Computed values

FePd3As2 (C2/m) by r2SCAN meta-GGA => calculated density 9.46 g/cm³
NdMn3V4O12 (#148) by r2SCAN+U => calculated density 5.62 g/cm³
BiOS (I4/mmm) by r2SCAN+rVV10 (remark: elastically unstable) => calculated density 7.64 g/cm³
C10H18O2 (#4) by r2SCAN+rVV10 => calculated density 1.23 g/cm³
dibismuth tetroxide (#136) by r2SCAN meta-GGA => calculated density 8.70 g/cm³
VRh5Ga4 (#65) by r2SCAN meta-GGA => calculated density 10.3 g/cm³
Ca3P14 (#14) by r2SCAN meta-GGA => calculated density 2.38 g/cm³
BaAg3Zn (P63/mmc) by r2SCAN meta-GGA => calculated density 7.39 g/cm³
Fe2Ti3P6O24Te (#1) by r2SCAN+U => calculated density 3.51 g/cm³
Ti6Rh7Ga16 (#225) by r2SCAN meta-GGA => calculated density 8.02 g/cm³
PdAu2Te6 (#162) by r2SCAN+rVV10 => calculated density 9.22 g/cm³
Cs3Ge2Br7 (#139) by r2SCAN+rVV10 => calculated density 4.25 g/cm³